r²SCAN+rVV10 predicts that a full inhibitor layer of butanal (bound by butanal → C4H8O*) on amorphous Al₂O₃ surface bearing 7.2 OH groups per nm² (1.11 nm² supercell, coverage of 4.5 molecules/nm²) (remark: one patch of a glass that a learned potential made; the slab has a lower form; this layer may not form) has an absolute energy of the slab's highest occupied level (vs. vacuum) of -5.39 eV and a lowest unoccupied eigenvalue of the slab, aligned to the vacuum level of -1.56 eV.

RPBE//r²SCAN+rVV10 gives the etch step (*O)3Ti(OH) + HF(g) + H2O(g) → (*O)3TiF + H2O(g) + H2O(g) (HF replacing OH, with H2O as the proton's relay; Ti in place of the reacting Si atom) on hydroxylated α-cristobalite SiO₂(101) (4.9 OH/nm², single silanols) (simulation cell of 1.63 nm²) (remark: not checked against measurements; a lower adsorbed state, with the proton already passed, may exist) an E(slab with both reactants co-adsorbed) − E(slab) − ΣE(isolated molecules) of -0.66 eV.

rev-vdW-DF2 gives RhCl(CO)₂* + B* → Rh(CO)₂* + BCl* on Rh(111) (remark: this method missed its lab check) an activation energy E_a (reference: reactants adsorbed separately) of 0.40 eV.

HSE06 ΔSCF on r²SCAN+rVV10 geometries gives a C atom (in C2H5Al; bonded to 2 H, C and Al) of the adsorbed product of the step N-H* + N-AlEt2* → (N)2AlEt* + C2H6 (earlier: AlEt3 monomer binds at N-H and loses Et as C2H6) on AlN(101̄0) with one NH₂ on each surface Al atom and one H on each surface N atom (1.08 nm⁻² coverage) (remark: not checked against measurements; the product may have lower forms) a XPS chemical shift of C 1s with respect to C bound to 2 H, C and Al in gaseous triethylaluminium of -1.40 eV.

rev-vdW-DF2 gives solid Ru(C5H4Me)2 (molecular solid, space group: P21/c, formula units per primitive cell: 4, packing: hypothetical, from the Fe analog) (remark: this method missed its lab check on differences between like compounds; this functional's sublimation energies depend on the pseudopotentials) an E_sub (no ZPE or thermal corrections) of 93.8 kJ/mol, an enthalpy of sublimation at 298 K of 88.8 kJ/mol, a crystal dissociation energy into unrelaxed monomers of 95.1 kJ/mol and a molecular relaxation energy (gas-phase minimum minus isolated molecule at its crystal geometry) of -1.3 kJ/mol.

PBEsol ΔSCF on r²SCAN+rVV10 geometries gives a surface W atom (bonded to H and 10 W; level with the adsorbate-free surface's top heavy atom; one of 2 alike) beside reacted trisilylamine (split into H8NSi3 (on W) and H (on W)) on bare W(110) (coverage 0.88 per nm²) (remark: its lab check passed, but had no case like this; other products may be lower) a W 4f7/2 binding energy (referenced to the Fermi level, calibrated to one measured line) of 31.22 eV and a ΔE_B(W 4f7/2) relative to the substrate line of -0.17 eV.

r²SCAN on r²SCAN+rVV10 geometries predicts that a C atom (in C5H5; bonded to H and 2 C; one of 4 alike) of reacted MgCp2 (split into C5H5Mg (on O and Zn) and C5H5 (on In)) on bare amorphous InGaZnO4 (coverage 0.86 per nm²) (remark: one small patch, and a learned potential made the glass; other products may be lower) has an atoms-in-molecules (AIM) charge on C in the ground state of -0.01 e, a Bader charge of C with the core hole (hole charge included) of -1.22 e, a number of electrons gained by the adsorbate on core-hole formation from Bader analysis, which overestimates the charge transfer of 0.26 and a CLS_max − CLS_min for C 1s over like atoms (initial state) of 0.18 eV.

r²SCAN predicts that an O atom (bonded to 1 In, 1 Ga and 2 Zn at 1.87 to 2.17 Å) in a-In–Ga–Zn–O with cation ratio In:Ga:Zn = 3:1:2 (quenched, defect-free, sample ID 1) (remark: such values missed their lab check; a learned potential made the glass) has a nuclear quadrupole coupling constant C_Q of ¹⁷O of -3.09 MHz and an asymmetry parameter of the nuclear quadrupole interaction of 0.45.

harmonic transition-state theory on optB88-vdW//rev-vdW-DF2 predicts that the reaction ZrCl* → Zr* + Cl* on Si-terminated ZrSi2(021) (axes c < a < b) (remark: the same calculation in rev-vdW-DF2 missed its lab check on barriers) has a log10 of the rate constant of the forward reaction in s⁻¹ at 200 °C of -2.4, a log10 of the rate constant of the forward reaction in s⁻¹ at 300 °C of 0.1, a log10 of the rate constant of the forward reaction in s⁻¹ at 400 °C of 1.9 and a log10 of the reverse rate constant in s⁻¹ at 300 °C, per site at unit coverages of 7.2.

r²SCAN on r²SCAN+rVV10 geometries gives one Ar atom in amorphous hydrogenated silicon with 10 at.% hydrogen content (simulated as H₁₂Si₁₀₈) (deepest energy well in a single cell, centered 2.83 Å from the closest atom of the undisturbed matrix, with a closest contact of 2.98 Å between Ar and Si) (remark: not checked against measurements; a learned potential made the glass) a dissolution energy (referenced to the free gas, negative if favorable) of 0.81 eV.

r²SCAN predicts that an O atom (bonded to 2 Ga and 2 Zn; 2.45 Å from the defect) at an O vacancy (charge +2; the missing O was bonded to 4 Ga; nearest metals Ga at 1.9 Å, Ga at 2.1 Å, Ga at 2.2 Å, Ga at 2.4 Å and Ga at 3.6 Å) in amorphous ternary oxide containing gallium and zinc in a mole ratio of 5 to 1 (remark: such values missed their lab check; a learned potential made the glass) has a nuclear quadrupole coupling constant C_Q of ¹⁷O of 3.80 MHz and an asymmetry parameter of the nuclear quadrupole interaction of 0.81.

r²SCAN gives ruthenium interstitial in amorphous HfSiO₄ (charge -1, Fermi level at the gap centre, ⟨lowest-energy site⟩ averaged over the simulation cells) (remark: not checked against measurements; a learned potential made the glass) a solution energy referenced to bulk Ru of 4.44 eV and a solution energy relative to an isolated Ru atom of -1.83 eV.

r²SCAN+rVV10 gives a ferroelectric Pca2_1 Hf₀.₅Zr₀.₅O₂(001) film sandwiched between B-terminated ZrB₂(0001) electrodes under short-circuit conditions (8 cation planes thick, ordered alloy, AlB2-type ZrB2 strained to fit the film, abrupt single-domain model, polarization counted from cubic fluorite, at the interface that the polarization points away from) (remark: not checked against measurements) an area-normalised count of contacts from film oxygen to electrode boron of 15.1 per nm², a length of the shortest contact between oxygen in the film and boron in the electrode of 1.47 Å, an average O–B contact length (O in the film, B in the electrode) of 1.52 Å, an area-normalised count of contacts from film hafnium to electrode boron of 11.4 per nm², a length of the shortest contact between hafnium in the film and boron in the electrode of 2.45 Å and an average Hf–B contact length (Hf in the film, B in the electrode) of 2.84 Å.

PBEsol predicts that the band of the symmetric B-H stretch of BH2 bonded to two Ge (one mode per cell) at the reacting site after the step BH3(g) → BH2* + H* (at the two atoms of one dimer (bare Ge and bare Ge)) on clean Si(001)-2×1 (2.4 nm² cell) (remark: not checked against measurements; the product may have lower forms; rough, from few k-points) has an IR intensity per cell summed over both in-plane directions of 0.2 km/mol.

rev-vdW-DF2 predicts that the reaction CCO* → C2* + O* on Ru(0001) precovered with 13.8 O per nm² (1.02 nm² cell) (remark: this method missed its lab check on clean surfaces' barriers) has a reaction barrier measured from the adsorbed reactant of 4.44 eV, a reverse activation barrier from the separately adsorbed products of 0.76 eV and a change in transition-state energy from the clean surface, with both energies relative to the gas of 4.20 eV.

rev-vdW-DF2 gives Co(cyclo[CCHCHCHCH])(CO)2 adsorbed on Co/Si-terminated CoSi2(110) (remark: this method missed its lab check) a formation energy referenced to solid Co and gas-phase CH₄, H₂O and H₂ of 7.71 eV.

HSE06 predicts that a native O interstitial (Oᵢ) in o-hafnium(IV) oxide [Pca2₁] (charge -1, spin 1/2, about C1 symmetry, nucleus: O with 1 O at 2.00 Å and 4 Hf at 2.07 to 2.88 Å, part of the defect and with the most spin) (remark: this charge is never the stable one; the electron may be partly the host's own) has a ¹⁷O Fermi contact term of -64.3 MHz, an A_dip(¹⁷O) (A∥ = A_iso + 2A_dip) of -90.9 MHz, an e²qQ/h for ¹⁷O of -8.32 MHz, a nuclear quadrupole coupling asymmetry η of 0.21, a spin-up minus spin-down electron count in the atom's Voronoi cell of 0.553 electrons and a s-orbital spin population in the atom's PAW sphere of 0.012 electrons.

HISS predicts that a P monovacancy (V(P)) in zinc-blende indium monophosphide [F4̄3m] (net spin moment: 1 μB for charge 0, 0 μB for charge -1) (remark: one charge is never the lowest (negative U); such values missed their lab check) has a FWHM at 0 K of the luminescence from hole capture by a centre of charge -1 of 0.16 eV.

PBEsol ΔSCF on r²SCAN+rVV10 geometries predicts that a surface Ru atom (bonded to H, 6 Al and 4 Ru, and to C of the adsorbate; 0.1 Å above the adsorbate-free surface's top heavy atom) beside reacted SiMe3Cl (split into C2H6Si (on Ru), CH3 (on Ru) and Cl (on Al and Ru)) on bare RuAl(110) (coverage 1.00 per nm²) (remark: its lab check passed, but had no case like this; other products may be lower) has a ΔE_B(Ru 3d5/2) relative to the substrate line of 0.10 eV.

PBEsol predicts that antipolar orthorhombic (Pbca) HfO2 with Si on 3.12% of the cation sites and uncompensated vacancies on 3.12% of the O sites (stress-free, one quasi-random Hf31SiO62 cell) (remark: not checked against measurements) has a smallest pseudocubic lattice constant of 4.975 Å, an intermediate pseudocubic lattice parameter of 5.052 Å and a longest pseudocubic lattice parameter of 5.218 Å.

r²SCAN-D4//ωB97X-D3(BJ) gives the gas-phase ion-pair formation e⁻ + SnCl2(OMe) → SnCl(OMe)⁺ + Cl⁻ + e⁻ (remark: not checked against measurements) a thermodynamic threshold energy at 0 K of 7.60 eV.

ωB97M-V//r²SCAN+rVV10 predicts that the reaction O-H* + HfCpCl3 → O-Hf(C5H5)Cl2* + HCl (HfCpCl3 = trichloro(cyclopentadienyl)hafnium) on β-phase Si₃N₄(0001) covered by 6.0 OH and 6.0 NH per nm² (A = 1.50 nm² per cell) (remark: not checked against measurements; the slab has a lower form) has a reaction energy to the fully separated products, referenced to the separated reactants of -0.39 eV.

r²SCAN with HSE06 band edges + a hydrogenic model with r²SCAN's band mass predicts that Be substituting for Ga (Be(Ga)) in ZB gallium monoarsenide (remark: spin-orbit coupling matters here, and is left out; this method missed its lab check) has an acceptor ionization energy (0/-) of 0.03 eV and a (0/-) acceptor level below the conduction band of 1.33 eV. Measurements on GaAs (F-43m) find a defect level above the valence band of 0.03 eV (for Be, simple acceptor). Measurements on GaAs (zincblende, F-43m) find a defect level above the valence band of 0.028 eV (for Be, acceptor).

r²SCAN gives a Zr monovacancy (V(Zr)) in ordered Hf₀.₅Zr₀.₅O₂ [Pc] (net spin moment: 1 μB for charge -1, 0 μB for charge -2) (remark: the host also self-traps holes; such energies were too low in their lab check) a Franck-Condon photoionization energy for hole release from charge -1 of 2.52 eV.